DFT results

- hexagonal KNbSe2 (space group P6_3/mmc, No. 194), (0001) surface plane: r2SCAN+rVV10 work function 2.08 eV